MgCaCl2Br2 in Cm by LDA → electron effective mass 0.42 electron masses
Si6Ge5Sn in P3m1 by MS2 → electron effective mass 0.28 electron masses
CdZnW2O8 in P2, -0.8% uniaxial strain along [001] by GGA-PBE → electron effective mass 1.61 electron masses
CdHfO3 (cadmium hafnate) in C2/m by r²SCAN → electron effective mass 0.42 electron masses
AlGa2N3 in P3m1, strained +4.5% in shear between [1-100] and [0001] by WC → electron effective mass 0.19 electron masses
MoW3S4Se4 in Cm, (100) in-plane biaxial strain of +1.6% by GFN1-xTB (tight binding) → electron effective mass 0.81 electron masses
SrLa2ZrO6 in P21/c by GGA-PBEsol → electron effective mass 1.04 electron masses
HfCu3TlSe4 in P-43m by revPBE (remark: doubtful) → electron effective mass 0.50 electron masses
CsLiCrO4 (cesium lithium chromate) in F-43m by r2SCAN+rVV10 → electron effective mass 3.57 electron masses
V6Na3N11 in P4bm by r2SCAN+D3(BJ) → electron effective mass 1.59 electron masses
hexagonal lanthanum oxysulfide in P-3m1, uniaxial strain ε = +2.4% along [0001] by GGA-PBEsol (remark: doubtful) → electron effective mass 0.94 electron masses
ZrTiCa2O6 in P4/mmm, under an applied pressure of 2 GPa by r²SCAN → electron effective mass 0.63 electron masses